DFT results

When monoclinic KCN5O2 (space group Cc, monoclinic) (-1.5% biaxial strain in the (001) plane, other dimensions held) is calculated with HSE06, the mean distance to the nearest neighbour is 1.451 Å, the shortest distance from C to its first shell of neighbours is 1.326 Å and the longest distance from C to its first shell of neighbours is 1.421 Å.
We ran HSE06 on trigonal MgPbZn4Te6 (space group P3m1, trigonal) (on the lattice of MgHgZn4Te6) and found that its mean distance to the nearest neighbour is 2.670 Å and its mean distance from the Pb site to its 4 nearest neighbours is 3.056 Å.